Calculated properties

amorphous gallium-zinc oxide (1:1 Ga:Zn), Zn atom (with a share of the trapped electrons; neighbours O at 2.05, 2.14 and 2.26 Å; nearest metal Zn at 2.42 Å; 4.21 Å from the defect) at an O vacancy holding one H (charge -1; as H on metal; the missing O was bonded to 1 Ga and 2 Zn; nearest metals Ga at 1.7 Å, Zn at 2.0 Å, Zn at 2.3 Å, Zn at 2.8 Å and Ga at 3.6 Å) by HSE06 on r²SCAN geometries (remark: such values missed their lab check; a learned potential made the glass; it may ionize in a larger cell; metals trap two of the electrons) → ⁶⁷Zn quadrupole coupling C_Q (eQV_zz/h) 27.0 MHz, quadrupolar asymmetry parameter η_Q 0.76